amorphous In-Ga-Zn-O (In:Ga:Zn = 2:3:1), O atom (neighbours Ga at 1.90 Å (which has 4 O), In at 2.11 Å (5 O), In at 2.25 Å (5 O), In at 2.29 Å (4 O); 2.61 Å from the defect) at an O vacancy with one H 3.4 Å away (charge 0; as H on metal; the missing O was bonded to 2 In and 2 Ga; the metals nearest to the vacant site are In at 2.2 Å, In at 2.3 Å, Zn at 2.4 Å, In at 2.7 Å and Ga at 3.2 Å) by r2SCAN (remark: not checked against measurements; a learned potential made the glass; this form is never the stable one in HSE06) -> ¹⁷O a<sub>iso</sub> -170 MHz, ¹⁷O hyperfine tensor eigenvalue closest to zero -158 MHz, intermediate-magnitude ¹⁷O A-tensor principal component -161 MHz, largest-magnitude principal component of the oxygen-17 hyperfine interaction -191 MHz